{"formula": "the reaction O3* → O2* + O* on Rh(111) precovered with 9.9 O per nm²", "case": "1.01 nm² cell", "xc": "rev-vdW-DF2", "remark": "not checked against measurements; the layer rearranges into a higher form than its reference, and a lower one may exist; it may split as it lands; the search may have missed a lower arrangement of the layer", "reaction energy (each species adsorbed separately) [eV]": -1.34}
{"formula": "clean Si(100)-p(2×2) with buckled dimers", "case": "etch step (*Si)2(*SiI)SiI → the surface without it + SiI2(g) (SiI2 leaving, with its neighbour's I; once the site has reacted with 1 I2), 1.18 nm² surface cell", "xc": "HSE06-D3(BJ)//r2SCAN+rVV10", "remark": "not checked against measurements; for the first to leave a perfect terrace; it's only for a move to another site", "reaction energy (to the adsorbed products, before desorption) [eV]": 3.15}
{"formula": "conversion of adsorbed CH2CCH and adsorbed oxygen into adsorbed CHCCH and adsorbed OH on Ru(10-11)", "xc": "RPBE//rev-vdW-DF2", "remark": "not checked against measurements", "reaction energy (each species adsorbed separately) [eV]": 0.24}
{"formula": "clean Ge(100)-p(2×2) with buckled dimers", "case": "reaction AsH3 → AsH2* + H*, 1.28 nm² supercell", "xc": "HSE06-D3(BJ)//r2SCAN+rVV10", "remark": "not checked against measurements", "reaction energy (from the separated reactants to the adsorbed products) [eV]": -1.62}
{"formula": "CCH2CH2CHCCH2CHC(a) → CCH2CH2CCCH2CHC(a) + H(a) on the Ir(211) facet", "xc": "rev-vdW-DF2", "remark": "not checked against measurements", "reaction energy (each species adsorbed separately) [eV]": -0.63}
{"formula": "SiH3CH3* → CH3* + SiH3* on Co/Si-terminated CoSi(100)", "xc": "optB88-vdW//rev-vdW-DF2", "remark": "not checked against measurements", "reaction energy (each species adsorbed separately) [eV]": 0.02}
{"formula": "dissociation of adsorbed Co(CH3C(O)CHC(CH2)O) into Co* and CH3C(O)CHC(CH2)O* on Co(0001)", "xc": "rev-vdW-DF2", "remark": "this method puts whole depositions too far uphill", "reaction energy (each species adsorbed separately) [eV]": 0.38}
{"formula": "amorphous SiO2 with 4.1 OH per nm²", "case": "reaction O-[C3H9Si]* + Ru(acac)2(CO)2 → O-Ru(acac)(CO)2* + [C3H9Si]acac (Ru(acac)2(CO)2 = bis(acetylacetonato)dicarbonylruthenium) at a full inhibitor layer of (dimethylamino)trimethylsilane (bound by SiMe3(NMe2) + H* → SiC3H9* + C2H7N; 2.8 per nm²), less one molecule per cell,, 1.45 nm² cell", "xc": "r2SCAN+rVV10", "remark": "not checked against measurements; one patch of a glass that a learned potential made; the slab has a lower form", "reaction energy (from the separated reactants to the adsorbed products) [eV]": 1.63, "reaction energy (from the separated reactants to the separated products) [eV]": 1.70}